Calculated properties

tetragonal ordered Hf0.25Ti0.75In0.5Al0.5 in I4mm / r2SCAN meta-GGA / enthalpy of formation -0.35 eV/atom
Ti2V3Al in Amm2 / PET-MAD-S 1.6 (machine-learned potential) / volume 14.9 Å³ per atom
monoclinic Cd3AlGa2As3Se3 in Cm / DFT (PBEsol) / polycrystalline P-wave velocity 4.247 km/s / isotropic aggregate V_S 2.243 km/s / Debye temperature from elastic wave velocities 254.6 K
tetragonal Nb5Se4 in I4/m, Sn incorporated on the Nb sublattice (Sn_Nb) (12-fold site), 1 in every 15 substituted / HSE06 hybrid DFT / energy of substitution 2.33 eV
orthorhombic ordered Hg0.5Zn0.5Se0.5Te0.5 in Pmn2_1, (100) slab, 8.5 Å thin film / TM (remark: doubtful: it includes the strain energy of another functional's geometry) / specific surface energy 0.22 J m-2
tetragonal HfRu2FeC in P4/mmm, neutral Hf vacancy (V_Hf), 30-atom cell, chemical potentials of the pure elements / MACE-MPA-0 (machine-learned potential) / defect formation enthalpy ΔH_f 4.03 eV
MnSe in Amm2 / TM / calculated width of the largest electronic gap close to E_F 0.813 eV / calculated highest occupied to lowest unoccupied eigenvalue gap 0.813 eV [experiment: MnSe (NaCl type, Fm-3m): band gap 2.5 eV]
tetragonal Pd8Al in I4/mmm / MACE-MPA-0 (machine-learned potential) / enthalpy of formation -0.30 eV/atom
trigonal ordered Mg0.25Cd0.125Zn0.625O in P3m1, neutral Zn vacancy (V_Zn) (site 2 of 5), 64-atom supercell / DD-RSH-CAM / calculated highest occupied to lowest unoccupied eigenvalue gap 1.554 eV / total magnetic moment per cell 2 Bohr magnetons / largest atomic spin magnetic moment 0.647 Bohr magnetons
D011 NiAl3, (001) slab, 9.6 Å thin film / SevenNet-0 (machine-learned potential) / specific surface energy 0.65 J m-2
Zr2MoN3 in C2/m, (100) surface, 17.1 Å film / BEEF-vdW (remark: doubtful: it includes the strain energy of another functional's geometry) / specific surface energy 2.23 J m-2
tetragonal YPd5Sn in P4/mmm, neutral Pd-on-Sn antisite (Pd_Sn), 28-atom supercell / r2SCAN meta-GGA / average nearest-neighbor outward relaxation at the defect site -0.001 Å / largest displacement magnitude among host-lattice atoms 0.010 Å
Ca6ZnGa in I4/mmm, neutral Zn vacancy, 32-atom cell, from the pure elements / SOGGA (remark: doubtful: it includes the strain energy of another functional's geometry) / defect formation enthalpy ΔH_f 0.72 eV
Sn2PtS5Se in Cm / MS-B86bl / harmonic mean of the directional hole effective masses 0.746 m_e
Ti2NbAl3 in Cmmm, In substituting for Al (next to 4 Al, 2 Nb and 6 Ti), 1 in 18 / HSE06 hybrid DFT / density of states within about 0.4 eV of the Fermi energy 0.457 states/eV per atom
tetragonal YTi2Ir2 in I4/mmm / MVS / density of states within about 0.2 eV of the Fermi energy 0.956 states/eV per atom
triclinic ordered Cd0.2Hg0.8Se0.6S0.4 in P1 / DFT-LDA (remark: doubtful: it includes the strain energy of another functional's geometry) / enthalpy of formation -0.31 eV/atom
tetragonal LiBr in P4_2/mnm, Te incorporated on the Br sublattice (Te_Br), 1 in every 16 substituted / LAK / total magnetic moment per cell 1 Bohr magnetons / largest atomic spin magnetic moment 0.448 Bohr magnetons
6R-TaSe2 in R3m, Zr substituting for Ta (site 1 of 2), 1 in 8 / r2SCAN+SOC (remark: doubtful: it includes the strain energy of another functional's geometry) / energy of substitution -1.69 eV
monoclinic ordered Ga0.5Al1.5NP in Cm, (010) slab, 6.9 Å thin film / DFT-LDA / electron affinity 3.86 eV
tetragonal ordered Cd0.6Zn0.4Se0.2Te0.8 in I-4m2 / BEEF-vdW / harmonic mean of the directional hole effective masses 0.165 m_e
rhombohedral WB2 in R-3m, (11-20) slab, 9.0 Å thin film / BLYP / density of states within about 0.2 eV of the Fermi energy 0.396 states/eV per atom
tetragonal MgRu2Al3 in P4/mmm, (110) slab, 8.7 Å thin film / r2SCAN meta-GGA / ⟨d_NN⟩ 2.575 Å / slab thickness d between the centres of the outermost atoms 7.166 Å / minimum distance between any two atoms 2.462 Å
trigonal ordered Ga0.5Al0.5Te0.5Se0.5 in P3m1, neutral Al vacancy (V_Al) (site 3 of 4), 48-atom supercell / DD-PBE0 (remark: doubtful) / calculated width of the largest electronic gap close to E_F 0.263 eV / total magnetic moment per cell 1 Bohr magnetons
hexagonal Rh6In3B2Sn2 in P-62m, neutral In-on-Sn antisite (In_Sn), 26-atom supercell / DFT (PBEsol) / density of states within about 0.4 eV of the Fermi energy 0.388 states/eV per atom
hexagonal CoPdNi2 in P-6m2, (11-20) slab, 6.4 Å thin film / HSE06 hybrid DFT (remark: doubtful: the run may have ended in a false, metastable or unconverged electronic or spin state) / magnetization M 1.01 μB/atom
orthorhombic Ti3Pt3GeSi2 in Imm2, vanadium incorporated on the Ti sublattice (site 1 of 2), 1 in every 12 substituted / DD-r2SCANH / calculated highest occupied to lowest unoccupied eigenvalue gap 0.464 eV / total magnetic moment per cell 1 Bohr magnetons / largest atomic spin magnetic moment 1.338 Bohr magnetons
Mg2Zn3S5 in Imm2, neutral Zn vacancy (site 2 of 2), 30-atom cell / r2SCAN+D3(BJ) / calculated width of the largest electronic gap close to E_F 2.786 eV / calculated highest occupied to lowest unoccupied eigenvalue gap 0.000 eV
orthorhombic NbW2Mo4 in Fmmm, (100) slab, 4.7 Å thin film / r2SCAN meta-GGA / density of states within about 0.2 eV of the Fermi energy 0.895 states/eV per atom
monoclinic Ba2CdB2O6 in C2/m / HSE06 hybrid DFT / calculated direct band gap 4.991 eV
ilmenite MgTiO3, Si incorporated on the Mg sublattice (Si_Mg), 1 in every 8 substituted / SevenNet-0+D3(BJ) (machine-learned potential) / energy of substitution 2.47 eV
trigonal Ca3YAl8 in P3m1 / r2SCAN meta-GGA / a-axis lattice constant 5.645 Å / c 9.083 Å